trigonal VNiTeS3 in P3m1
functional: r2SCAN+rVV10
enthalpy of formation: -0.61 eV per atom

orthorhombic GaMgLaTe4 in Ama2
functional: r2SCAN+rVV10
crystal density: 5.52 g/cm^3
signed distance to the hull of all other phases (positive above): 35 meV per atom
cohesive energy E_c: 3.81 eV per atom

tetragonal CuPd2Ni in P4/mmm
functional: PBEsol
total magnetic moment per atom: 0.24 μB per atom

monoclinic MnCuS4 in P2_1/c
functional: r²SCAN
volume per atom: 17.1 Å3/atom

trigonal CaLiGe3 in P-3m1
functional: r²SCAN
enthalpy of formation: -0.43 eV per atom

trigonal Nb2Zn2Te5 in P-3m1
functional: r2SCAN+rVV10
enthalpy of formation: -0.35 eV per atom

triclinic Be3HgO4 in P1
functional: r2SCAN+rVV10
total magnetic moment per atom: 0.00 μB per atom

monoclinic Tc2SBr2Cl4 in C2/m, (301) surface
functional: r2SCAN+rVV10
surface energy: 0.14 J/m^2